DFT results

Q: What does harmonic transition-state theory on rev-vdW-DF2 give for the reaction H2O* + Cl* → HCl* + OH* on Mo/Si-terminated tetragonal MoSi2(110) (remark: this method missed its lab check on barriers)?
A: The log10 of the forward rate constant in s⁻¹ (200 °C, per site at unit coverages) is 3.2, the log10 of the forward rate constant in s⁻¹ (300 °C, per site at unit coverages) is 4.7, the log10 of the forward rate constant in s⁻¹ (400 °C, per site at unit coverages) is 5.8 and the log10 of the backward rate constant in s⁻¹ (300 °C, per site at unit coverages) is 11.7.

Task: estimate the harmonic transition-state theory on rev-vdW-DF2 result for the reaction cyclo[C(CCH)CCHCHCHCH]* → cyclo[C(C)CCHCHCHCH]* + CH* on Mo(110) precovered with 10.7 O per nm² (1.12 nm² cell) (remark: this method missed its lab check on clean surfaces' barriers; the layer rearranges into a higher form than its reference, and a lower one may exist; the layer has a lower arrangement that the search missed; the barrier may be too high, as the path starts above the reactants' lowest state).
Answer: log10 of the forward rate constant in s⁻¹ (200 °C) -1.7, log10 of the forward rate constant in s⁻¹ (300 °C) 0.8 and log10 of the forward rate constant in s⁻¹ (400 °C) 2.6

Q: What does harmonic transition-state theory on RPBE//rev-vdW-DF2 give for the reaction AlCpCl* → Al(Cp)* + Cl* on Al-terminated γ-TiAl(110)?
A: The log10 of the forward rate constant in s⁻¹ (200 °C) is 10.1, the log10 of the forward rate constant in s⁻¹ (300 °C) is 10.6, the log10 of the forward rate constant in s⁻¹ (400 °C) is 10.9 and the log10 of the backward rate constant in s⁻¹ (300 °C, per site at unit coverages) is 10.9.

Task: estimate the harmonic transition-state theory on r2SCAN+rVV10//rev-vdW-DF2 result for the reaction NH2* → NH* + H* on Si-terminated tetragonal WSi2(112) (remark: the same calculation in rev-vdW-DF2 missed its lab check on barriers; the surface itself rearranges).
Answer: log10 of the forward rate constant in s⁻¹ (200 °C) -4.6, log10 of the forward rate constant in s⁻¹ (300 °C) -1.7, log10 of the forward rate constant in s⁻¹ (400 °C) 0.3 and log10 of the backward rate constant in s⁻¹ (300 °C, per site at unit coverages) -1.9

Q: What does harmonic transition-state theory on rev-vdW-DF2 give for the reaction WO(CH3)F3* → WOF3* + CH3* on W(110) (remark: this method missed its lab check on barriers)?
A: The log10 of the forward rate constant in s⁻¹ (200 °C) is 8.0, the log10 of the forward rate constant in s⁻¹ (300 °C) is 9.0, the log10 of the forward rate constant in s⁻¹ (400 °C) is 9.7 and the log10 of the backward rate constant in s⁻¹ (300 °C, per site at unit coverages) is -1.0.

Q: What does harmonic transition-state theory on RPBE//rev-vdW-DF2 give for SiF2I* → SiFI* + F* on the Si-terminated CoSi2(111) surface?
A: The log10 of the forward rate constant in s⁻¹ (200 °C) is 7.1, the log10 of the forward rate constant in s⁻¹ (300 °C) is 8.0, the log10 of the forward rate constant in s⁻¹ (400 °C) is 8.7 and the log10 of the backward rate constant in s⁻¹ (300 °C, per site at unit coverages) is 10.6.

Task: estimate the harmonic transition-state theory on optB88-vdW//rev-vdW-DF2 result for Al(CH3)2Cl* dissociation to Al(CH3)Cl* and CH3* on Al–Ni-terminated NiAl(110) with an adlayer of 12.8 Al atoms nm⁻² (0.94 nm² cell) (remark: the same calculation in rev-vdW-DF2 missed its lab check on clean surfaces' barriers; may be too fast, as any rise to the separated fragments isn't counted).
Answer: log10 of the forward rate constant in s⁻¹ (200 °C) 10.8, log10 of the forward rate constant in s⁻¹ (300 °C) 11.1, log10 of the forward rate constant in s⁻¹ (400 °C) 11.3 and log10 of the reaction probability per collision from the gas (300 °C) 0.0

Q: What does harmonic transition-state theory on rev-vdW-DF2 give for CH3C* + O* → CH2C* + OH* on Cu(111) (remark: this method missed its lab check on barriers)?
A: The log10 of the forward rate constant in s⁻¹ (200 °C, per site at unit coverages) is 5.0, the log10 of the forward rate constant in s⁻¹ (300 °C, per site at unit coverages) is 6.3, the log10 of the forward rate constant in s⁻¹ (400 °C, per site at unit coverages) is 7.2 and the log10 of the backward rate constant in s⁻¹ (300 °C, per site at unit coverages) is 3.3.

Q: What does harmonic transition-state theory on RPBE//rev-vdW-DF2 give for the reaction Ru(PF3)* → Ru* + PF3* on Ru(0001) precovered with 5.9 P per nm² (1.02 nm² cell) (remark: the surface itself rearranges; the barrier may be too low, as DFT didn't follow the whole path)?
A: The log10 of the forward rate constant in s⁻¹ (200 °C) is -0.7, the log10 of the forward rate constant in s⁻¹ (300 °C) is 1.8 and the log10 of the forward rate constant in s⁻¹ (400 °C) is 3.6.

Task: estimate the harmonic transition-state theory on rev-vdW-DF2 result for the bond scission of adsorbed CCF3 that gives CCF2* and F* on iridium (111) (remark: this method missed its lab check on barriers).
Answer: log10 of the forward rate constant in s⁻¹ (200 °C) 1.0, log10 of the forward rate constant in s⁻¹ (300 °C) 3.1, log10 of the forward rate constant in s⁻¹ (400 °C) 4.5 and log10 of the backward rate constant in s⁻¹ (300 °C, per site at unit coverages) 6.8

Q: What does harmonic transition-state theory on optB88-vdW//rev-vdW-DF2 give for the bond scission of adsorbed SiHCl3 that gives SiCl3* and H* on rhodium (111) (remark: the same calculation in rev-vdW-DF2 missed its lab check on barriers; it probably has a faster way to split; no saddle, as the path falls straight to the products)?
A: The log10 of the forward rate constant in s⁻¹ (200 °C) is 10.9, the log10 of the forward rate constant in s⁻¹ (300 °C) is 11.1, the log10 of the forward rate constant in s⁻¹ (400 °C) is 11.3, the log10 of the backward rate constant in s⁻¹ (300 °C, per site at unit coverages) is -2.6 and the log10 of the reaction probability per collision from the gas (300 °C) is -0.1.

Task: estimate the harmonic transition-state theory on optB88-vdW//rev-vdW-DF2 result for CHC* + O* → C2* + OH* on Ni(111) (remark: the same calculation in rev-vdW-DF2 missed its lab check on barriers).
Answer: log10 of the forward rate constant in s⁻¹ (200 °C, per site at unit coverages) -2.6, log10 of the forward rate constant in s⁻¹ (300 °C, per site at unit coverages) 0.2, log10 of the forward rate constant in s⁻¹ (400 °C, per site at unit coverages) 2.2 and log10 of the backward rate constant in s⁻¹ (300 °C, per site at unit coverages) 6.2

Q: What does harmonic transition-state theory on r2SCAN+rVV10//rev-vdW-DF2 give for the reaction SiCl* + H* → HCl* + Si* on Ru/Si-terminated CsCl-type RuSi(110) (remark: the same calculation in rev-vdW-DF2 missed its lab check on barriers)?
A: The log10 of the forward rate constant in s⁻¹ (200 °C, per site at unit coverages) is -5.7, the log10 of the forward rate constant in s⁻¹ (300 °C, per site at unit coverages) is -2.4, the log10 of the forward rate constant in s⁻¹ (400 °C, per site at unit coverages) is -0.1 and the log10 of the backward rate constant in s⁻¹ (300 °C, per site at unit coverages) is 10.9.

Task: estimate the harmonic transition-state theory on r2SCAN+rVV10//rev-vdW-DF2 result for splitting of chemisorbed CH3CH(CH3)NH into adsorbed CH3CH(CH3)N and a hydrogen adatom on Al-terminated θ-CuAl2(001) (remark: the same calculation in rev-vdW-DF2 missed its lab check on barriers).
Answer: log10 of the forward rate constant in s⁻¹ (200 °C) 0.2, log10 of the forward rate constant in s⁻¹ (300 °C) 2.5, log10 of the forward rate constant in s⁻¹ (400 °C) 4.1 and log10 of the backward rate constant in s⁻¹ (300 °C, per site at unit coverages) 0.9

Q: What does harmonic transition-state theory on rev-vdW-DF2 give for the dissociation of adsorbed COOH into adsorbed CO2 and H on the Co/Si-terminated CoSi(100) surface (remark: this method missed its lab check on barriers)?
A: The log10 of the forward rate constant in s⁻¹ (200 °C) is 2.3, the log10 of the forward rate constant in s⁻¹ (300 °C) is 4.2, the log10 of the forward rate constant in s⁻¹ (400 °C) is 5.6 and the log10 of the backward rate constant in s⁻¹ (300 °C, per site at unit coverages) is 4.5.

Task: estimate the harmonic transition-state theory on RPBE//rev-vdW-DF2 result for SiHN(CH3)2 dissociation into N(CH3)2 and SiH on the Si-terminated (011) surface of MnP-type RhSi (lattice axes b < a < c).
Answer: log10 of the forward rate constant in s⁻¹ (200 °C) 10.1, log10 of the forward rate constant in s⁻¹ (300 °C) 10.7, log10 of the forward rate constant in s⁻¹ (400 °C) 11.2 and log10 of the backward rate constant in s⁻¹ (300 °C, per site at unit coverages) 10.5

Q: What does harmonic transition-state theory on RPBE//rev-vdW-DF2 give for the surface reaction Al(N(CH3)2)Cl(ads) → Al(N(CH3)2)(ads) + Cl(ads) on Al3Ta(110) with Al termination?
A: The log10 of the forward rate constant in s⁻¹ (200 °C) is 4.8, the log10 of the forward rate constant in s⁻¹ (300 °C) is 6.1, the log10 of the forward rate constant in s⁻¹ (400 °C) is 7.0 and the log10 of the backward rate constant in s⁻¹ (300 °C, per site at unit coverages) is 12.7.

Task: estimate the harmonic transition-state theory on rev-vdW-DF2 result for the reaction cyclo[CCHCHCHCHCH]* → cyclo[CCCHCHCHCH]* + H* on Al-terminated RuAl(100) (remark: this method missed its lab check on barriers).
Answer: log10 of the forward rate constant in s⁻¹ (200 °C) 0.8, log10 of the forward rate constant in s⁻¹ (300 °C) 2.8, log10 of the forward rate constant in s⁻¹ (400 °C) 4.3 and log10 of the backward rate constant in s⁻¹ (300 °C, per site at unit coverages) 4.9

Task: estimate the harmonic transition-state theory on RPBE//rev-vdW-DF2 result for CH3NH2* -> CH2NH2* + H* on IrSi(011) with Si termination, in the b < a < c setting.
Answer: log10 of the forward rate constant in s⁻¹ (200 °C) -4.7, log10 of the forward rate constant in s⁻¹ (300 °C) -1.8, log10 of the forward rate constant in s⁻¹ (400 °C) 0.3, log10 of the backward rate constant in s⁻¹ (300 °C, per site at unit coverages) 3.7 and log10 of the reaction probability per collision from the gas (300 °C) -11.2

Q: What does harmonic transition-state theory on r2SCAN+rVV10//rev-vdW-DF2 give for the Al(C2H5)3Cl* fragmentation step giving Al(C2H5)2Cl* + C2H5* on an Al3Sc(111) slab with an Al/Sc mixed termination (remark: the same calculation in rev-vdW-DF2 missed its lab check on barriers)?
A: The log10 of the forward rate constant in s⁻¹ (200 °C) is 8.6, the log10 of the forward rate constant in s⁻¹ (300 °C) is 9.3, the log10 of the forward rate constant in s⁻¹ (400 °C) is 9.8 and the log10 of the backward rate constant in s⁻¹ (300 °C, per site at unit coverages) is 2.6.

Q: What does harmonic transition-state theory on r2SCAN+rVV10//rev-vdW-DF2 give for the reaction cyclo[CCHCHCHCHCH]* → cyclo[CCCHCHCHCH]* + H* on Si-terminated TiSi(210) (axes b < c < a) (remark: the same calculation in rev-vdW-DF2 missed its lab check on barriers)?
A: The log10 of the forward rate constant in s⁻¹ (200 °C) is 3.4, the log10 of the forward rate constant in s⁻¹ (300 °C) is 5.1, the log10 of the forward rate constant in s⁻¹ (400 °C) is 6.4 and the log10 of the backward rate constant in s⁻¹ (300 °C, per site at unit coverages) is 7.6.

Q: What does harmonic transition-state theory on RPBE//rev-vdW-DF2 give for SiH2Cl2* → SiHCl2* + H* on the Si-terminated NiSi2(111) surface (remark: the reactant is unbound in this method, so this means little)?
A: The log10 of the forward rate constant in s⁻¹ (200 °C) is 6.5, the log10 of the forward rate constant in s⁻¹ (300 °C) is 7.5 and the log10 of the forward rate constant in s⁻¹ (400 °C) is 8.1.